With r²SCAN, we obtain for Ca2(Cl2)(SO4)2 (space group C2/m) an electron DOS mass m$_{de}$ of 4.3 m_e, an effective density of states at the conduction band edge at 300 K of 2.2e+20 per cm³, an energy offset of the second conduction band from the first of 4.43 eV, a hole effective mass m$_h$* of 3.7 m_e, an effective hole mass for density of states calculations of 6.5 m_e and a VB effective density of states at 300 K of 4.2e+20 per cm³.